PET-OMat-S (machine-learned potential) gives a neutral native Mg interstitial (Mg_i) in half-Heusler MgPtSn (24-atom supercell, referenced to the pure elements) a defect formation energy of -0.2 eV. PBEsol predicts that the (10-10) surface of CaAg2In (P63/mmc) (slab thickness = 8.2 Å) has a surface energy of 1.0 J/m2. HSE06+BSE gives AlGaNb2O8 (Cm) a binding energy of the lowest direct exciton of 1.094 eV, an energy of the lowest bright exciton of 4.664 eV and a refractive index at 589 nm with excitons of 2.111. optB86b-vdW gives SrPdSn3 (I4mm) a density of states within about 0.4 eV of the Fermi level of 0.335 states/eV per atom. LDA predicts that a (100) surface slab of KAgF5 (≈13-Å-thick layer with the outermost F substituted by Cl, indices in the ordered crystal's lattice basis) has a density of states within about 0.2 eV of the Fermi level of 0.371 states/eV per atom. mBEEF gives substitutional Na on the Sr site (Na_Sr) in SrLaAuSTe2 (Cmcm) (1 in every 6 substituted) (remark: doubtful: it includes the strain energy of another functional's geometry) a substitution energy of 2.3 eV. r²SCAN predicts that the (10-10) surface of CoAlF6 (R-3) (slab thickness = 7.2 Å) has an electron affinity of 8.5 eV. LAK gives CdAlAsSe (R3m) a calculated widest gap near the Fermi level of 2.045 eV and a calculated gap between filled and empty levels of 2.045 eV. HSE06 gives the (11-20) surface of ScAg2InO4 (P-3m1) (slab thickness = 8.1 Å) an electron affinity of 3.5 eV. rVV10 predicts that a 2D form of TlHCl2 (P21/m) (1L) has an ionization energy of 6.9 eV. HSE06 gives the (11-20) surface of PdAuSnBi (P3m1) (slab thickness = 6.4 Å) (remark: doubtful) a density of states within about 0.2 eV of the Fermi level of 0.576 states/eV per atom. BLYP gives a neutral interstitial H atom (H_i) in HfWMo2Si8 (Cmmm) (24-atom supercell, referenced to the pure elements) (remark: doubtful: it includes the strain energy of another functional's geometry) a defect formation energy of 0.8 eV. WC predicts that Y2Si3Ge3 (C2/m) has a density of states within about 0.4 eV of the Fermi level of 0.352 states/eV per atom. HISS predicts that a (11-20) surface slab of PbSnTe2 (parent-cubic {110} orientation, thickness of about 9 Å, with replacement of the outermost tellurium by sulfur) has an electron affinity of 3.5 eV. r²SCAN gives substitutional Cs on the Ba site (Cs_Ba) in BaZn2GaP (I4mm) (1 in every 5 substituted) a density of states within about 0.4 eV of the Fermi level of 0.187 states/eV per atom. HSE06+D3(BJ) predicts that substitutional Nb on the Hf site (Nb_Hf) (site 1 of 2) in Hf3SnS8 (P2/m) (1 in every 6 substituted) (remark: doubtful: the moment doesn't fit the electron count, so bands are partly filled on this k-mesh) has a calculated widest gap near the Fermi level of 0.405 eV, a calculated gap between filled and empty levels of 0.000 eV, a net spin moment of the cell of 0.750 μB and a largest spin moment on one atom of 0.405 μB. TM gives a neutral K vacancy (V_K) in KCuH2 (I-42d) (32-atom supercell, referenced to the pure elements) (remark: doubtful: it includes the strain energy of another functional's geometry) a defect formation energy of 1.5 eV. r²SCAN predicts that Sr5PbTe6 (P-31m) has a density of 5.163 g/cm³, a mean distance to the nearest neighbour of 3.352 Å, a lattice constant a of 8.064 Å, a lattice constant c of 8.056 Å, a mean distance from Sr to its 6 nearest neighbours of 3.362 Å and a mean distance from Pb to its 6 nearest neighbours of 3.344 Å. rev-vdW-DF2 gives the (10-10) surface of Ti3Nb3GeSi2 (P-62m) (slab thickness = 5.9 Å) (remark: doubtful: it includes the strain energy of another functional's geometry) a surface energy of 2.8 J/m2. TM predicts that the (010) surface of Y2IrNi (Amm2) (slab thickness = 11.6 Å) has a calculated band gap of 0.0 eV. r²SCAN gives Ni substituting for V (next to 3 C and 3 N) in Zr4V2C3N3 (P3m1) (1 in 6) (remark: doubtful: the cells may be in different spin or electronic states, so their differences needn't come from the stated change) a spin polarisation near the Fermi level of 1.61 %, a net spin moment of the cell of 0.286 μB and a largest spin moment on one atom of 0.561 μB. vdW-DF-cx predicts that the (110) surface of WRh3Al2 (P4/mmm) (slab thickness = 12.1 Å) has a calculated band gap of 0.0 eV. MACE-MPA-0 (machine-learned potential) predicts that Si5GeC2Sn2 (Cm) has a bulk modulus of 86 GPa. r²SCAN predicts that a neutral Tl vacancy (V_Tl) (site 2 of 3) in Tl2CN2 (P-1) (simulation box of 30 atoms) has a mean outward shift of the defect site's first shell of neighbours of 0.262 Å and a largest shift of a host atom of 0.418 Å.